When monoclinic Co1 Pt1 Si4 V2 in Pm, #6 is calculated with DFT-PBEsol, the mean V-site bond distance (CN = 10) is 2.603 Å.